Calculated properties

According to DFT (r2SCAN), monoclinic La₂Pd₂Al (C2/c) has an average partial charge on lanthanum by Bader partitioning of 1.32 e, an average partial charge on palladium by Bader partitioning of -1.46 e and an average partial charge on aluminum by Bader partitioning of 0.29 e.
According to r²SCAN+rVV10, monoclinic Sb₂Se (C2/m) has an average partial charge on antimony by Bader partitioning of 0.32 e and an average partial charge on selenium by Bader partitioning of -0.64 e.
According to r²SCAN+rVV10, Fr2TlCuBr6 (Fm-3m) has an average partial charge on francium by Bader partitioning of 0.86 e, an average partial charge on thallium by Bader partitioning of 0.96 e, an average partial charge on copper by Bader partitioning of 0.76 e and an average partial charge on bromine by Bader partitioning of -0.57 e.
According to r²SCAN+rVV10, orthorhombic ZnInSnSe₄ (Imma) has an average partial charge on zinc by Bader partitioning of 0.84 e, an average partial charge on indium by Bader partitioning of 1.26 e, an average partial charge on tin by Bader partitioning of 1.16 e and an average partial charge on selenium by Bader partitioning of -0.82 e.
At the DFT (r2SCAN) level, tetragonal ordered CaPt₂In₀.₅Al₁.₅ (P-4m2) shows an average partial charge on calcium by Bader partitioning of 1.47 e, an average partial charge on platinum by Bader partitioning of -2.24 e, an average partial charge on indium by Bader partitioning of 0.49 e and an average partial charge on aluminum by Bader partitioning of 1.85 e.
At the DFT (r2SCAN) level, Co4GaAl3 (Pmmm) shows an average partial charge on cobalt by Bader partitioning of -1.57 e, an average partial charge on gallium by Bader partitioning of 0.20 e and an average partial charge on aluminum by Bader partitioning of 2.02 e.
According to DFT (r2SCAN), tetragonal LaCu₂GaP (I4mm) has an average partial charge on lanthanum by Bader partitioning of 1.52 e, an average partial charge on copper by Bader partitioning of -0.12 e, an average partial charge on gallium by Bader partitioning of -0.20 e and an average partial charge on phosphorus by Bader partitioning of -1.09 e.
At the DFT (r2SCAN) level, MgSn (Pmmn) shows an average partial charge on magnesium by Bader partitioning of 1.49 e and an average partial charge on tin by Bader partitioning of -1.49 e.
At the DFT (r2SCAN) level, trigonal ordered Sr₀.₅Ca₀.₅CuZn (P-3m1) shows an average partial charge on strontium by Bader partitioning of 1.35 e, an average partial charge on calcium by Bader partitioning of 1.37 e, an average partial charge on copper by Bader partitioning of -0.83 e and an average partial charge on zinc by Bader partitioning of -0.54 e.
According to DFT (r2SCAN), tetragonal YCoGe (P4/nmm) has an average partial charge on yttrium by Bader partitioning of 1.59 e, an average partial charge on cobalt by Bader partitioning of -0.39 e and an average partial charge on germanium by Bader partitioning of -1.21 e.
At the r²SCAN+rVV10 level, cubic Fr₂SnCl₆ (Fm-3m) shows an average partial charge on francium by Bader partitioning of 0.89 e, an average partial charge on tin by Bader partitioning of 2.13 e and an average partial charge on chlorine by Bader partitioning of -0.65 e.
According to DFT (r2SCAN), triclinic PdAlF₆ (P-1) has an average partial charge on palladium by Bader partitioning of 1.71 e, an average partial charge on aluminum by Bader partitioning of 2.64 e and an average partial charge on fluorine by Bader partitioning of -0.73 e.
According to DFT (r2SCAN), orthorhombic Cr₂Ni₃Rh₃ (Pmmm) has an average partial charge on chromium by Bader partitioning of 0.94 e, an average partial charge on nickel by Bader partitioning of -0.10 e and an average partial charge on rhodium by Bader partitioning of -0.53 e.
At the DFT (r2SCAN) level, Ni6RhPd (P4/mmm) shows an average partial charge on nickel by Bader partitioning of 0.12 e, an average partial charge on rhodium by Bader partitioning of -0.32 e and an average partial charge on palladium by Bader partitioning of -0.40 e.
According to DFT (r2SCAN), monoclinic Sr₂ZnGa (P2₁/m) has an average partial charge on strontium by Bader partitioning of 1.26 e, an average partial charge on zinc by Bader partitioning of -1.02 e and an average partial charge on gallium by Bader partitioning of -1.50 e.
At the DFT (r2SCAN) level, orthorhombic Fe₃Zn₁₃ (Amm2) shows an average partial charge on iron by Bader partitioning of 0.09 e and an average partial charge on zinc by Bader partitioning of -0.02 e.
According to r²SCAN+rVV10, tetragonal NaCa₂Al₄(CO₃)₄(OH)₈Cl (P4/nmm) has an average partial charge on sodium by Bader partitioning of 0.91 e, an average partial charge on calcium by Bader partitioning of 1.66 e, an average partial charge on aluminum by Bader partitioning of 2.61 e, an average partial charge on hydrogen by Bader partitioning of 0.60 e, an average partial charge on carbon by Bader partitioning of 2.41 e and an average partial charge on oxygen by Bader partitioning of -1.42 e.
At the DFT (r2SCAN) level, monoclinic Au₈GaGe₂ (P2/m) shows an average partial charge on gold by Bader partitioning of -0.25 e, an average partial charge on gallium by Bader partitioning of 0.79 e and an average partial charge on germanium by Bader partitioning of 0.59 e.
At the DFT (r2SCAN) level, tetragonal TiNbMnCo (P4mm) shows an average partial charge on titanium by Bader partitioning of 1.26 e, an average partial charge on niobium by Bader partitioning of 0.75 e, an average partial charge on manganese by Bader partitioning of -0.92 e and an average partial charge on cobalt by Bader partitioning of -1.09 e.
At the DFT (r2SCAN) level, monoclinic Fe₂CoPt₈ (C2/m) shows an average partial charge on iron by Bader partitioning of 0.96 e, an average partial charge on cobalt by Bader partitioning of 0.74 e and an average partial charge on platinum by Bader partitioning of -0.33 e.
At the DFT (r2SCAN) level, TiMo2Ga (Ama2) shows an average partial charge on titanium by Bader partitioning of 1.17 e, an average partial charge on molybdenum by Bader partitioning of -0.26 e and an average partial charge on gallium by Bader partitioning of -0.66 e.
At the DFT (r2SCAN) level, RbSnIO6 (P6322) shows an average partial charge on rubidium by Bader partitioning of 0.92 e, an average partial charge on tin by Bader partitioning of 2.57 e, an average partial charge on iodine by Bader partitioning of 3.59 e and an average partial charge on oxygen by Bader partitioning of -1.18 e.
According to DFT (r2SCAN), monoclinic ZrTi₂Cu₂Zn₂ (C2/m) has an average partial charge on zirconium by Bader partitioning of 1.08 e, an average partial charge on titanium by Bader partitioning of 1.08 e, an average partial charge on copper by Bader partitioning of -0.87 e and an average partial charge on zinc by Bader partitioning of -0.75 e.
According to DFT (r2SCAN), orthorhombic LaIr₂AlB (Cmcm) has an average partial charge on lanthanum by Bader partitioning of 1.64 e, an average partial charge on iridium by Bader partitioning of -1.84 e, an average partial charge on aluminum by Bader partitioning of 1.93 e and an average partial charge on boron by Bader partitioning of 0.12 e.
At the r²SCAN+rVV10 level, monoclinic La₆As₅ (C2/m) shows an average partial charge on lanthanum by Bader partitioning of 1.51 e and an average partial charge on arsenic by Bader partitioning of -1.77 e.
According to DFT (r2SCAN), orthorhombic Nb₁₂SnSb₃ (Pmmm) has an average partial charge on niobium by Bader partitioning of 0.37 e, an average partial charge on tin by Bader partitioning of -0.97 e and an average partial charge on antimony by Bader partitioning of -1.14 e.
According to DFT (r2SCAN), Y6ZnIn5 (Cmmm) has an average partial charge on yttrium by Bader partitioning of 1.42 e, an average partial charge on zinc by Bader partitioning of -1.19 e and an average partial charge on indium by Bader partitioning of -1.46 e.
According to DFT (r2SCAN), monoclinic Mg₂NbPt₃Sb₃ (Cc) has an average partial charge on magnesium by Bader partitioning of 1.64 e, an average partial charge on niobium by Bader partitioning of 1.47 e, an average partial charge on platinum by Bader partitioning of -1.64 e and an average partial charge on antimony by Bader partitioning of 0.05 e.
According to DFT (r2SCAN), CaPd4As2 (Cmmm) has an average partial charge on calcium by Bader partitioning of 1.47 e, an average partial charge on palladium by Bader partitioning of -0.26 e and an average partial charge on arsenic by Bader partitioning of -0.21 e.
At the DFT (r2SCAN) level, Cu3Zn2 (Fdd2) shows an average partial charge on copper by Bader partitioning of -0.13 e and an average partial charge on zinc by Bader partitioning of 0.19 e.
According to DFT (r2SCAN), GdScZn4 (P6/mmm) has an average partial charge on gadolinium by Bader partitioning of 1.48 e, an average partial charge on scandium by Bader partitioning of 1.50 e and an average partial charge on zinc by Bader partitioning of -0.75 e.
According to DFT (r2SCAN), orthorhombic SrCm₂O₄ (Cmcm) has an average partial charge on strontium by Bader partitioning of 1.59 e, a mean net Bader charge per curium atom of 2.02 e and an average partial charge on oxygen by Bader partitioning of -1.40 e.